NpGa3 (P4/mmm) by HSEsol (remark: not the ground state) → net magnetization 0.00 μB/atom